According to RPBE on r2SCAN+rVV10 geometries, one Ga atom on suspended single-layer 1H-WS2 with a pair of neighbouring V_S in the upper face (remark: the same calculation in r2SCAN+rVV10 missed its lab check) has an adsorption energy at the most stable site, relative to the isolated atom (positive = bound) of 1.61 eV, an energy of the transition state for crossing the sheet, with the free atom as zero of 2.78 eV, an energy change from an adatom on the pristine sheet to the most stable site of -1.31 eV and a transition-state energy of through-layer migration, adatom on the pristine layer as reference of 3.08 eV.

At the PBEsol on rescaled r2SCAN geometries level, the F_Rh–O_i pair (with F off-center) in Rh (space group Fm-3m, No. 225) (separated by 3.93 Å, 1 host atom adjacent to both, 1 Rh around F, 4 Rh around O, 108-site supercell) (remark: not checked against measurements; may include binding to the vacancy beside F; the interaction reaches far, so further shells and periodic images may matter) shows a binding energy (positive for attraction) of 0.398 eV.

According to RPBE on rescaled r2SCAN geometries, the Mo_Ru + H_i defect complex in Ru (space group P63/mmc, No. 194) (supercell of 96 sites, pair distance 3.57 Å, 2 shared host neighbours, H with 6 neighbouring Ru) (remark: not checked against measurements) has a binding energy (positive for attraction) of 0.016 eV.

At the r²SCAN level, a pair of substitutional Zr and Cl atoms on the Cu sublattice of Cu (space group Fm-3m, No. 225) (cell with 108 lattice sites, actual separation 2.56 Å, nominal site separation 2.53 Å, 2 mutual host neighbours) (remark: this method missed its lab check on indium's pairs in Cu and Ag) shows a binding energy (positive for attraction) of 0.348 eV.